Task: estimate the PBEsol ΔSCF on r²SCAN+rVV10 geometries result for a Hf atom (in C4H13HfN2O; bonded to O and 2 N, and to 2 O of the surface) of the adsorbed product of the step O-Hf(NMe2)3* + H2O → O-Hf(NMe2)2(OH)* + HNMe2 (earlier: Hf(NMe2)4 binds at O-H and loses NMe2 as HNMe2) on hydroxylated monoclinic HfO2(-111), with 2.3 terminal OH and 2.3 bridging OH per nm² (coverage 0.76 per nm²) (remark: not checked against measurements; the product may have lower forms; less sure for a transition metal in a compound).
Answer: shift of the Hf 4f7/2 core-electron binding energy (CEBE) from that of Hf bonded to 4 N in an isolated Hf(NMe2)4 molecule 0.70 eV